DFT results

monoclinic Ga2O3, nearest-neighbor Zr(Ga)–V(Ga) pair, first Ga site 4-coordinate by O, mean 1.84 Å, second Ga site 4-coordinate by O, mean 1.84 Å, spin-only moments 2 μB (charge 0) and 1 μB (charge -1) by HSE06 (remark: it has rearranged away from the named sites; one charge is never the lowest (negative U); the host also self-traps holes; such energies were too low in their lab check) → E_em for hole capture at q = -1 (vertical, if radiative) 0.62 eV, vertical valence-band-to-defect transition energy, initial charge 0 3.16 eV
monoclinic HfO2 (P21/c), N on O's site next to Ta on Hf's site, on the O site with 4 Hf neighbours at a mean 2.20 Å, net spin 0 μB at charge 0 and 1 μB at charge -1 by r2SCAN (remark: the host also self-traps holes; such energies were too low in their lab check) → E_em for hole capture at q = -1 (vertical, if radiative) 3.56 eV
4H-SiC (P63mc), nearest-neighbor Mg(Si)–H(i) pair, at the k site of Si, total magnetic moment 1 μ_B for q = 0 and 0 μ_B for q = -1 by DD-r2SCAN (remark: such values missed their lab check) → E_em for electron capture at q = 0 (vertical, if radiative) 2.30 eV, E_opt (vertical), electron photoionization to the conduction band from charge -1 3.01 eV, E_em for hole capture at q = -1 (vertical, if radiative) 0.49 eV, vertical valence-band-to-defect transition energy, initial charge 0 1.20 eV
diamond cubic Si, nearest-neighbor Se(Si)–Te(Si) pair, net spin moment: 1 μB for charge +1, 0 μB for charge 0 by DD-r2SCAN (remark: depends on the cell's size; such values missed their lab check) → E_em for electron capture at q = +1 (vertical, if radiative) 0.13 eV, E_opt (vertical), electron photoionization to the conduction band from charge 0 0.16 eV, E_em for hole capture at q = 0 (vertical, if radiative) 0.99 eV, vertical valence-band-to-defect transition energy, initial charge +1 1.02 eV
α-Al2O3, As(O) defect, net spin moment: 0 μB for charge +3, 1 μB for charge +2, metastable defect configuration for charge +3 by HISS (remark: it has rearranged away from the named sites; one charge is never the lowest (negative U); such values missed their lab check) → E_em for electron capture at q = +3 (vertical, if radiative) 3.32 eV, E_opt (vertical), electron photoionization to the conduction band from charge +2 8.00 eV, E_em for hole capture at q = +2 (vertical, if radiative) 1.45 eV, vertical valence-band-to-defect transition energy, initial charge +3 6.12 eV